When one Si atom on free-standing monolayer h-BN with a single B vacancy is calculated with r²SCAN+rVV10 (remark: only between two bound sites, not for getting free; leaving the opening costs more), the zero-point correction to the barrier for crossing the sheet from where the species lands is -0.01 eV.

We ran r²SCAN+rVV10 on one Br atom on free-standing graphene with one O_4V_2 centre (a divacancy whose 4 rim atoms are O) (remark: bonds of the sheet break open; the atom probably desorbs more easily than it passes) and found that its zero-point correction to the barrier for crossing the sheet from where the species lands is 0.02 eV.